{"compound": "CeScSi", "space_group": "I4/mmm, No. 139", "method": "r2SCAN+rVV10", "compression modulus [GPa]": 62}
{"compound": "Tl2SrO4", "space_group": "Pnma", "method": "DFT (r2SCAN)", "compression modulus [GPa]": 117}
{"compound": "Ni3GeTe2", "space_group": "P63/mmc", "method": "r2SCAN+rVV10", "compression modulus [GPa]": 59}
{"compound": "Ta7S12", "space_group": "C2/m, No. 12", "method": "r2SCAN+D4", "compression modulus [GPa]": 66}